Calculated properties

| formula | system | theory | remark | a_iso(²⁷Al) [MHz] | ²⁷Al anisotropic hyperfine constant b (A∥ = a + 2b) [MHz] |
|---|---|---|---|---|---|
| wurtzite AlN | Hf-Mg pair (Hf_Al–Mg_Al), charge +1, spin 1/2, about Cs symmetry, nucleus: Al with 4 N at 1.87 to 1.91 Å, 1.91 Å from the atom with the most spin, mean of 2 alike | PBEsol on HSE06 geometries | the isotropic part lacks core polarization | -15.5 | 0.49 |